crystal; space group; case; functional; result; expt.
LiZnP; F-43m; at 6 GPa; r²SCAN; "a-axis length 5.563 Å; crystallographic density Dx 3.985 g cm⁻³; nearest-neighbor distance averaged over all atoms 2.409 Å; shortest center-to-vertex distance in the Li coordination polyhedron 2.409 Å; maximum distance from Li to its first-shell neighbors 2.409 Å; volumetric change -7.159 %"; LiZnP (antifluorite type, F-43m) at ambient pressure: a = 5.78 Å
Sn2SiS2Se4; #156; -; HSE06+D3; "a-axis length 3.633 Å; unit-cell edge length c 18.74 Å; crystallographic density Dx 5.004 g cm⁻³; nearest-neighbor distance averaged over all atoms 2.563 Å; shortest center-to-vertex distance in the S coordination polyhedron 2.425 Å; maximum distance from S to its first-shell neighbors 2.559 Å"; -